Computed values

formula	symmetry	functional	V/N [Å³ per atom]
LaPtIn<sub>3</sub>	I4mm, No. 107	r²SCAN	24.9